Calculated properties

crystal, symmetry, system, functional, remark, result
monoclinic ordered WSe0.5Te1.5, "Pm, no. 6", -, LDA, -, density of states within about 0.2 eV of the Fermi energy 0.223 states/eV per atom
monoclinic LaPd2Sn2, "C2/m, no. 12", -, r2SCAN, -, lattice constant a 6.469 angstrom; unit cell dimension b 6.823 angstrom; c 6.003 angstrom; density ρ 8.462 g/cm³; mean nearest-neighbour distance 2.788 angstrom; lattice angle β of the conventional cell 119.2 deg
tetragonal magnesium boron nitride, "P4/mmm, no. 123", "magnesium-site gold (AuMg) (5-fold site), 1 of 24 replaced", DD-r²SCANH, doubtful, total spin magnetic moment of the cell 1 μ_B
monoclinic Zr8N2O, "C2/m, no. 12", "(010)-oriented surface, film thickness 3.8 Å", PBEsol, -, density of states within about 0.2 eV of the Fermi energy 1.027 states/eV per atom
tetragonal VIr2, "I4_1/amd, no. 141", "(001)-oriented surface, film thickness 5.8 Å", LDA, -, calculated bandgap energy 0.00 eV
triclinic FeGe5N6O3, "P1, no. 1", pair in the far arrangement, PBEsol, -, total spin magnetic moment of the cell 8 μ_B; highest spin magnetic moment among all atomic sites 2.802 μ_B; pair association energy (negative favors association) -0.080 eV
SiBiTe3, -, "bismuth-site tin (SnBi) in a sheet, 1 of 6 replaced", LDA, doubtful: it includes the strain energy of another functional's geometry, substitutional energy 0.20 eV
VIr8, I4/mmm, "(110) surface, 11.4 Å film", HSEsol, -, density of states within about 0.2 eV of the Fermi energy 0.835 states/eV per atom
tetragonal YZn2Ga2, "P4/nmm, no. 129", -, HSE12s, -, calculated bandgap energy 0.00 eV
rhombohedral ScInO, "R-3m, no. 166", "(10-11)-oriented surface, film thickness 11.8 Å", HSE06, -, work function 3.40 eV
orthorhombic AlSn4, "Ccce, no. 68", "(001)-oriented surface, film thickness 13.2 Å", PBEsol, doubtful, density of states within about 0.2 eV of the Fermi energy 0.488 states/eV per atom
cubic Tl2ReCl6, "Fm-3m, no. 225", "(111)-oriented surface, film thickness 22.5 Å", HISS, not the ground state, net magnetic moment μ 0.33 μ_B/atom
trigonal NiCu5, "P-3m1, no. 164", "(10-10)-oriented surface, film thickness 6.5 Å", r²SCAN+rVV10, doubtful: it includes the strain energy of another functional's geometry, surface energy γ 2.21 J m-2
monoclinic Ti2ZnO, "P2_1/m, no. 11", "neutral titanium interstitial (Ti_i), 32-site supercell, all Δμ = 0 relative to the elemental phases", PET-OMAD-S (machine-learned potential), -, ΔEf 2.04 eV
Sc2Pd12BiSb, I4/mmm, -, PBEsol, -, formation energy per atom -0.60 eV atom⁻¹
Ba3Ti2MnO9, P-3m1, "neutral O vacancy (next to 1 Mn and 1 Ti), 30-atom cell", r²SCAN+rVV10, -, total spin magnetic moment of the cell 8 μ_B; highest spin magnetic moment among all atomic sites 3.319 μ_B
trigonal CoPdNi2, "P3m1, no. 156", "(11-20)-oriented surface, film thickness 7.7 Å", HSE06, "doubtful: the run may have ended in a false, metastable or unconverged electronic or spin state", work function 4.33 eV
hexagonal Ta4GaAlC2, "P-6m2, no. 187", "carbon-site phosphorus (PC), 1 of 8 replaced", r²SCAN+D3(BJ)-ATM+SOC, doubtful: it includes the strain energy of another functional's geometry, substitutional energy 2.46 eV
hexagonal NaLiTe, "P-62m, no. 189", "tellurium-site iodine (ITe) (next to 6 Li and 3 Na), 1 of 9 replaced", r2SCAN, -, lattice constant a 7.547 angstrom; c 4.608 angstrom; average nearest-neighbor distance at the 9-coordinate dopant site 3.219 angstrom; change in average atomic volume 2.706 %
monoclinic Ag2SiSe3, "P2_1/c, no. 14", -, PET-OMat-S (machine-learned potential), without LO-TO splitting, top zone-centre optical mode 438 cm⁻¹
VPd3Au12, P4/mmm, "neutral V-on-Au antisite (site 2 of 5), 32-atom cell", r²SCAN+D3(BJ), "doubtful: the average over energy may be far from the value at the Fermi level itself, and can even change the other way", density of states within about 0.4 eV of the Fermi energy 0.476 states/eV per atom
β-Mn-type Mo3Al2C, -, "molybdenum-site cadmium (CdMo), 1 of 12 replaced", r2SCAN, -, lattice constant a 6.901 angstrom; average nearest-neighbor distance at the 2-coordinate dopant site 2.460 angstrom; change in average atomic volume 1.917 %
Co2Si, Pnma, "(110) surface, 4.4 Å film", HSE06, -, net magnetic moment μ 1.11 μ_B/atom
tetragonal V4Fe5Al, "P4/mmm, no. 123", "(110)-oriented surface, film thickness 8.0 Å", r2SCAN, doubtful, net magnetic moment μ 0.39 μ_B/atom
monoclinic ordered ZrS1.75Se0.25, "Cm, no. 8", -, LDA, -, lowest optical-branch frequency at the BZ center (negative for an imaginary mode) 72.91 cm⁻¹
tetragonal La2Rh3GaSi4, "P-4m2, no. 115", "neutral vacant rhodium site (VRh) (5-fold site), 30-site supercell, all Δμ = 0 relative to the elemental phases", PET-OMAD-S (machine-learned potential), -, ΔEf 2.06 eV
orthorhombic Y5Ru2Au, "Fmmm, no. 69", "neutral vacant ruthenium site (VRu) (site 1 of 2), 32-site supercell, all Δμ = 0 relative to the elemental phases", r²SCAN+SOC, doubtful: it includes the strain energy of another functional's geometry, ΔEf 1.16 eV
tetragonal Nb5In, "P4/mmm, no. 123", "neutral vacant indium site (VIn), In-rich environment, 24 atoms per supercell", r²SCAN+D3(BJ)-ATM, -, ΔEf 2.84 eV
Ni2PtF8, -, "(001) film, about 8 Å thick (on the ordered crystal's own axes)", HISS, not the ground state, E_vac − E_VBM 9.85 eV
Y3Cu4Si4, C2/m, "Gd substituting for Y (12-fold site), 1 in 9", HSE06, -, density of states within about 0.4 eV of the Fermi energy 0.181 states/eV per atom; DOS spin polarization near EF -1.27 %; total spin magnetic moment of the cell 7.067 μ_B; highest spin magnetic moment among all atomic sites 7.106 μ_B
tetragonal Zr3Mn2Zn, "P4/mmm, no. 123", "(110)-oriented surface, film thickness 9.0 Å", WC, -, density of states within about 0.2 eV of the Fermi energy 1.123 states/eV per atom; DOS spin polarization near EF -45.28 %; highest spin magnetic moment among all atomic sites 2.235 μ_B
orthorhombic Sr2Ag3Zn, "Fmmm, no. 69", "zinc-site gallium (GaZn), 1 of 6 replaced", SOGGA, -, density of states within about 0.4 eV of the Fermi energy 0.532 states/eV per atom